Computed values

HfCl4 adsorbed on α-cristobalite SiO2(101) with 4.9 NH2 per nm², 0.61 intact molecules per nm²; CCSD(T)-corrected RPA+rSE//r²SCAN+rVV10 (remark: not checked against measurements; the surface is metastable, as it has a lower form); adsorption energy E_ads (negative = exothermic) -1.70 eV